DFT results

Formula	Symmetry	Case	Functional	Calculated electronic band gap [eV]
Ruddlesden–Popper Sr3Ru2O7	I4/mmm, no. 139	+1% biaxial strain parallel to (110)	DFT (r2SCAN)	0.00